- amorphous InGaZnO4 (cooled at 3 K/ps), O atom (bonded to 2 In and 2 Zn at 2.04 to 2.22 Å), defect-free, quenched sample 3: HSE06 on r²SCAN geometries (remark: such values missed their lab check; a learned potential made the glass; the sign means little, as η is near 1) NQCC C_Q for ¹⁷O -1.78 MHz